Simulation summary

wurtzite ZnO in P6$_{3}$mc, hexagonal, Mo$_\text{Zn}$ center, charge +2, spin 1, about C3v symmetry, nucleus: Zn with 4 O at 1.96 to 2.03 Å, 3.45 Å from the atom with the most spin, mean of 3 alike; DD-PBE0 on HSE06 geometries (remark: the isotropic part lacks core polarization); isotropic ⁶⁷Zn hyperfine coupling a 4.60 MHz; axial ⁶⁷Zn hyperfine coupling b (A∥ = a + 2b) 0.26 MHz